DFT results

At the SevenNet-0 (machine-learned potential) level, orthorhombic BeSiAs2 in Pna2_1 shows a formation enthalpy of -0.23 eV atom⁻¹. At the vdW-DF-cx level, cubic YZrF6 in Fm-3m (+1.5% [110] uniaxial strain) shows an average DOS within approximately ±0.2 eV of the Fermi level of 0.856 states/eV per atom, a strain energy E_s of 0.012 meV per atom and a uniaxial stress σ (positive in tension) of -0.023 GPa. At the PET-OMAD-S+D3(BJ) (machine-learned potential) level, lithium niobate-type ZnGeO3 shows an average volume per atom of 9.4 Å³ per atom. At the PET-OMat-S (machine-learned potential) level, monoclinic K2TlGaSe6 in Cm shows a softest optical mode frequency at q = 0 (negative if unstable) of 27.00 1/cm. According to PET-OMat-S (machine-learned potential), TlCu3Se2 in C2/m has an average volume per atom of 20.0 Å³ per atom. According to AM05, tetragonal ScHfAu4 in P4/mmm has a formation enthalpy of -0.74 eV atom⁻¹. At the HSE06 level, A15 Nb3Ge (+0.75% [110] uniaxial strain) shows a theoretical E_g of 0.00 eV. When unstrained Nb3Ge (A15, Pm-3n) is measured, the band gap is 0 eV (a metal, no gap). According to MACE-MPA-0 (machine-learned potential), rhombohedral LaNi2Si in R-3m (remark: without LO-TO splitting) has a highest phonon wavenumber at q = 0 (without LO–TO splitting) of 348 1/cm. At the HSE06 level, monoclinic GaAl2AsP2 in Cm (remark: doubtful) shows an effective mass of electrons of 0.32 mₑ. At the HSE06 level, rhombohedral KAsTe2 in R3m shows a theoretical E_g of 1.18 eV. At the PBEsol level, NbCoSi in F-43m (+3% uniaxial strain along [111]) shows an average volume per atom of 14.6 Å³ per atom. According to LDA, BeHgGe2P4 in I-4 (remark: doubtful: it includes the strain energy of another functional's geometry) has a formation enthalpy of -0.12 eV atom⁻¹.